monoclinic HfO2(10-1) with a rhombohedral As(0001) overlayer was studied in r2SCAN+rVV10 with HSE06 band edges (remark: this method failed a lab check: a barrier's change between two metals on one substrate), where its Ec − EF at the interface equals 2.60 eV and its EF − Ev at the interface equals 3.06 eV.
Within r2SCAN with HSE06 band edges, NbN/SiGe(110) (remark: this method failed its lab check) is found to have an Ec − EF at the interface of 0.75 eV and an EF − Ev at the interface of 0.28 eV.
1L GeS in contact with CoSi2(111) was studied in r2SCAN+rVV10 with HSE06 band edges (remark: the sheet didn't stay whole; this method failed a lab check: a barrier's change between two contacts, against spectra), where its Ec − EF at the interface equals 1.061 eV and its EF − Ev at the interface equals 1.338 eV.
hexagonal CdSe(11-20) with an orthorhombic HfSi(001) overlayer was studied in r2SCAN+rVV10 with HSE06 band edges (remark: this method failed a lab check: a barrier's change between two metals on one substrate), where its Ec − EF at the interface equals -0.19 eV and its EF − Ev at the interface equals 1.65 eV.
HfW2/Ge(110) was studied in r2SCAN with HSE06 band edges (remark: this method failed its lab check), where its Ec − EF at the interface equals 0.47 eV and its EF − Ev at the interface equals 0.18 eV.
a film of Rh(001) on SrO-ended SrTiO3(001) (cubic perovskite structure) was studied in r2SCAN+rVV10 with HSE06 band edges, where its Ec − EF at the interface equals 0.95 eV.
Within r2SCAN+rVV10 with HSE06 band edges, 1L MoSi2N4 in contact with In(001) (remark: this method failed a lab check: a barrier's change between two contacts, against spectra) is found to have an Ec − EF at the interface of 0.268 eV and an EF − Ev at the interface of 2.109 eV.
Within r2SCAN with hybrid band edges, an a-Ba0.7Zr0.3O1.3 gate dielectric on GaN (remark: a learned potential made the glass; this method failed a lab check: barrier for electrons) is found to have a ΔEc (Ba0.7Zr0.3O1.3 relative to GaN) of 1.303 eV.
hexagonal MoTe2(0001) with a cementite-type Cr3C(010) overlayer was studied in r2SCAN+rVV10 with HSE06 band edges (remark: this method failed a lab check: a barrier's change between two metals on one substrate), where its Ec − EF at the interface equals 0.58 eV and its EF − Ev at the interface equals 0.63 eV.
Within r2SCAN+rVV10 with HSE06 band edges, rhombohedral BaTiO3(11-20) with a cubic YPd3(110) overlayer (remark: this method failed a lab check: a barrier's change between two metals on one substrate) is found to have an Ec − EF at the interface of 0.19 eV and an EF − Ev at the interface of 3.48 eV.
Within r2SCAN with hybrid band edges, an a-TaO1.82N0.45 gate dielectric on Ge (remark: a learned potential made the glass; this method failed its lab check) is found to have a ΔEc (TaO1.82N0.45 relative to Ge) of 1.227 eV and a ΔEv (Ge relative to TaO1.82N0.45) of 2.331 eV.
tetragonal SnO(001) with a rhombohedral NiS(11-20) overlayer was studied in r2SCAN+rVV10 with HSE06 band edges (remark: this method failed a lab check: a barrier's change between two metals on one substrate), where its Ec − EF at the interface equals 0.05 eV and its EF − Ev at the interface equals 0.20 eV.
TiRu/β-Ga2O3(100) was studied in r2SCAN with HSE06 band edges (remark: this method failed its lab check), where its Ec − EF at the interface equals -0.01 eV and its EF − Ev at the interface equals 4.19 eV.
Within r2SCAN+rVV10 with HSE06 band edges, a film of Ag(111) on CaWO4(001) (scheelite structure) is found to have an Ec − EF at the interface of 1.09 eV.
Within r2SCAN with HSE06 band edges, NiSb2/c-BN(001) (remark: this method failed its lab check) is found to have an Ec − EF at the interface of 2.57 eV and an EF − Ev at the interface of 3.21 eV.
Within r2SCAN+rVV10 with HSE06 band edges, cubic Li2S(111) with a CsCl-type TmTl(111) overlayer (remark: this method failed a lab check: a barrier's change between two metals on one substrate; 4f levels left out) is found to have an Ec − EF at the interface of 0.37 eV and an EF − Ev at the interface of 3.96 eV.